Ca3La2 (R-3m) was studied in HISS, where its density of states within about 0.2 eV of the Fermi level equals 0.877 states/eV per atom.

The (101) surface of Ti5Rh4Pt (P4/mmm) (11.4 Å film) was studied in r²SCAN+D3(BJ), where its density of states within about 0.2 eV of the Fermi level equals 0.929 states/eV per atom.

Within HSE06 hybrid DFT, a (010) film of Sr₄RhAg (ca. 14 Å thick, in the ordered crystal's own setting, outermost Sr sites occupied by Ca) is found to have a density of states within about 0.2 eV of the Fermi level of 0.549 states/eV per atom.

The (110) facet of LaRhGe (I4₁md, no. 109) (4.6 Å thick film) was studied in r2SCAN meta-GGA, where its density of states within about 0.2 eV of the Fermi level equals 0.866 states/eV per atom.

A (110) film of Co3Pt2Al (about 8 Å thick ({110} on the underlying tetragonal axes)) was studied in SOGGA, where its density of states within about 0.2 eV of the Fermi level equals 1.349 states/eV per atom, its spin polarisation near the Fermi level equals -57.28 % and its largest spin moment on one atom equals 2.010 μB.

The (110) facet of Ti₃FeRh₂ (P4/mmm, no. 123) (4.1 Å thick film) was studied in HSE06 hybrid DFT (remark: doubtful), where its density of states within about 0.2 eV of the Fermi level equals 0.559 states/eV per atom.

The (101) facet of EuFe₂P₂ (I4/mmm, no. 139) (3.5 Å thick film) was studied in HSEsol, where its density of states within about 0.2 eV of the Fermi level equals 0.179 states/eV per atom, its spin polarisation near the Fermi level equals 44.36 % and its largest spin moment on one atom equals 6.905 μB.

LaY₃Ag₂ (P4/mmm, no. 123) was studied in r2SCAN meta-GGA, where its density of states within about 0.2 eV of the Fermi level equals 1.043 states/eV per atom.

A (100) film of WRh₂Co (~8 Å thick ({0001} of the parent hexagonal lattice)) was studied in GAM, where its density of states within about 0.2 eV of the Fermi level equals 0.838 states/eV per atom, its spin polarisation near the Fermi level equals -45.27 % and its largest spin moment on one atom equals 1.447 μB.

A (11-20) film of Pt₇Ni₂ (parent-cubic {211} orientation, thickness of about 7 Å, with replacement of the outermost platinum by palladium) was studied in HSEsol, where its density of states within about 0.2 eV of the Fermi level equals 0.478 states/eV per atom, its spin polarisation near the Fermi level equals -40.45 % and its largest spin moment on one atom equals 1.475 μB.

Within r2SCAN meta-GGA, a (100) film of Au₃SbBi₂ (~14 Å thick ({11-20} of the parent hexagonal lattice)) is found to have a density of states within about 0.2 eV of the Fermi level of 0.410 states/eV per atom.

The (100) facet of Rh₇Al₃ (C2/m, no. 12) (12.8 Å thick film) was studied in r2SCAN meta-GGA, where its density of states within about 0.2 eV of the Fermi level equals 0.926 states/eV per atom.

Within r2SCAN meta-GGA, the (11-20) surface of ZrTiB4 (P6/mmm) (9.3 Å film) is found to have a density of states within about 0.2 eV of the Fermi level of 0.433 states/eV per atom.

The (11-20) facet of NiAg₂Al₅ (R3m, no. 160) (4.3 Å thick film) was studied in HSE06 hybrid DFT (remark: doubtful: the cells may differ in a second way, such as a distortion that only some of them made, so their differences needn't come from the stated change), where its density of states within about 0.2 eV of the Fermi level equals 0.278 states/eV per atom.

Within r2SCAN meta-GGA, the (10-10) facet of Ca₃Pt₂In₃ (P-62m, no. 189) (6.4 Å thick film) (remark: doubtful) is found to have a density of states within about 0.2 eV of the Fermi level of 0.717 states/eV per atom.

VWSn (I4/mmm, no. 139) was studied in HISS, where its density of states within about 0.2 eV of the Fermi level equals 0.571 states/eV per atom.

Within r²SCAN+SOC, the (110) facet of Ga₂GeBi (I-42d, no. 122) (10.6 Å thick film) is found to have a density of states within about 0.2 eV of the Fermi level of 0.325 states/eV per atom.

Within r²SCAN+SOC, the (110) facet of TiPt (P4/mmm, no. 123) (5.9 Å thick film) is found to have a density of states within about 0.2 eV of the Fermi level of 1.515 states/eV per atom.

Within DFT (PBEsol), the (101) facet of L10 AuCu (11.1 Å thick film) is found to have a density of states within about 0.2 eV of the Fermi level of 0.316 states/eV per atom.

Au₇Cu₂ (P-62m, no. 189) was studied in HSE06 hybrid DFT, where its density of states within about 0.2 eV of the Fermi level equals 0.256 states/eV per atom.

The (100) facet of FePt₄Ni₄ (I4/mmm, no. 139) (7.8 Å thick film) was studied in mBEEF, where its density of states within about 0.2 eV of the Fermi level equals 0.585 states/eV per atom, its spin polarisation near the Fermi level equals -27.32 % and its largest spin moment on one atom equals 3.263 μB.

A (100) film of CaPtAl (about 7 Å thick, with gallium in place of the outermost aluminum) was studied in r2SCAN meta-GGA, where its density of states within about 0.2 eV of the Fermi level equals 0.392 states/eV per atom.

Within HSE06 hybrid DFT, HfAgZn (I4mm, no. 107) is found to have a density of states within about 0.2 eV of the Fermi level of 0.552 states/eV per atom and a mean Fermi velocity of 6.037 10⁵ m/s.

Within HSE06 hybrid DFT, the (110) surface of MgZnGa (C2/m) (11.1 Å film) (remark: doubtful) is found to have a density of states within about 0.2 eV of the Fermi level of 0.267 states/eV per atom.

V7Co (I4/mmm) was studied in HSE06 hybrid DFT, where its density of states within about 0.2 eV of the Fermi level equals 0.635 states/eV per atom.

Within r2SCAN meta-GGA, the (111) facet of Ca₈Rh (Fm-3m, no. 225) (12.7 Å thick film) (remark: doubtful) is found to have a density of states within about 0.2 eV of the Fermi level of 0.931 states/eV per atom.

Within r²SCAN+SOC, the (10-10) facet of SrPtIn (P-62m, no. 189) (13.1 Å thick film) (remark: doubtful) is found to have a density of states within about 0.2 eV of the Fermi level of 0.524 states/eV per atom.

The (110) facet of FeCoAl₂ (Fm-3m, no. 225) (10.0 Å thick film) was studied in DFT-LDA, where its density of states within about 0.2 eV of the Fermi level equals 1.109 states/eV per atom, its spin polarisation near the Fermi level equals -36.30 % and its largest spin moment on one atom equals 1.601 μB.

Within DFT-LDA, a (100) film of SrMgAg (about 8 Å thick (on the ordered crystal's own axes), with Au for the outermost Ag) is found to have a density of states within about 0.2 eV of the Fermi level of 0.529 states/eV per atom.

LaRhNiSnAs (P4/nmm, no. 129) was studied in DFT (PBEsol), where its density of states within about 0.2 eV of the Fermi level equals 0.623 states/eV per atom.

The (010) facet of ordered CdS₀.₇₅Se₀.₂₅ (C2/m, no. 12) (5.8 Å thick film) was studied in DFT (PBEsol), where its density of states within about 0.2 eV of the Fermi level equals 0.349 states/eV per atom.

The (100) facet of Y₂RhSi₂ (P4/mbm, no. 127) (9.7 Å thick film) was studied in DFT (PBEsol), where its density of states within about 0.2 eV of the Fermi level equals 0.742 states/eV per atom.